The reaction Ru(chd)(CO)3 → Ru(chd)(CO)2* + CO (Ru(chd)(CO)3 = tricarbonyl(1,3-cyclohexadiene)ruthenium) on methylated amorphous SiO2 with 2.8 × 10¹⁴ Si-CH3/cm² and 1.4 × 10¹⁴ OH/cm² (SiOCH model) (1.45 nm² slab cell, gas phase at 10 Pa) was studied in transition-state theory on r²SCAN+rVV10 (remark: this method missed its lab check on sticking probabilities; one patch of a glass that a learned potential made; the slab may have a lower form; with estimated vibrations), where its log10 of the net rate per site in s⁻¹, ignoring competing reactions (150 °C) equals -13.1, its log10 of the net rate per site in s⁻¹, ignoring competing reactions (250 °C) equals -10.9, its log10 of the net rate per site in s⁻¹, ignoring competing reactions (350 °C) equals -9.4 and its log10 of the net rate per site in s⁻¹, ignoring competing reactions (450 °C) equals -8.2.
An O atom (bonded to 2 In, 1 Ga and 1 Zn at 1.84 to 2.30 Å) in low-density amorphous InGaZnO4 (5.24 g/cm³) (defect-free quenched configuration #6) was studied in r2SCAN (remark: such values missed their lab check; a learned potential made the glass), where its quadrupole coupling C_Q of ¹⁷O equals -2.91 MHz and its field-gradient asymmetry η equals 0.82.